Calculated properties

CrSnIrO6 (space group P4_2nm, tetragonal)
functional: r2SCAN+U
3d orbital population per Cr atom (occupied states): 4.0
band center ε_3d − E_VBM of occupied Cr states: -2.55 eV
5s orbital population per Sn atom (occupied states): 0.6
band center ε_5s − E_VBM of occupied Sn states: -7.25 eV
5p orbital population per Sn atom (occupied states): 0.8
band center ε_5p − E_VBM of occupied Sn states: -5.22 eV